Calculated properties

At the HSE06 level, P_O (site 3 of 8) in ordered Cd0.25Zn0.75O (P3m1) (substitution level 1/24) (remark: doubtful: the step to a band edge, which was taken from another method's bands, may not hold here) shows a calculated E_LUMO − E_HOMO of 0.000 eV.
According to LDA, ordered Sb2S0.5Te2.5 (P1) has a calculated E_LUMO − E_HOMO of 0.035 eV.
According to PBEsol, ordered Sn0.3Ge0.4Si0.3 (Cm) has a calculated E_LUMO − E_HOMO of 0.000 eV.
According to HSE06, HfC (P6_3mc) has a calculated E_LUMO − E_HOMO of 0.134 eV.
At the LAK level, Al_Ge (next to 3 S and 3 Se) in Ge3SSeTe (P3m1) (substitution level 1/12) shows a calculated E_LUMO − E_HOMO of 0.000 eV.
At the r2SCAN+D3(BJ) level, In2AlNP2 (P3m1) shows a calculated E_LUMO − E_HOMO of 0.000 eV.
At the PBEsol level, neutral V_Li (6-fold site) in alpha-Li3N (periodic cell with 32 atoms) shows a calculated E_LUMO − E_HOMO of 0.000 eV.
At the r²SCAN level, NbAs (I4_1md) shows a calculated E_LUMO − E_HOMO of 0.000 eV.
At the rSCAN level, O_N in LiCNS (P6_3mc) (25% O substitution) shows a calculated E_LUMO − E_HOMO of 1.350 eV.
According to PBE, GeCSi10 (P1) has a calculated E_LUMO − E_HOMO of 0.057 eV.
At the r2SCAN+D3(BJ) level, Sb_Sn in TiSn2S6 (P-3m1) (substitution level 1/8) shows a calculated E_LUMO − E_HOMO of 0.000 eV.
At the PBE level, a neutral Al vacancy (site 1 of 2) in InAl2BP4 (P3m1) (32-atom cell) (remark: doubtful: the moment doesn't fit the electron count, so bands are partly filled on this k-mesh) shows a calculated E_LUMO − E_HOMO of 0.000 eV.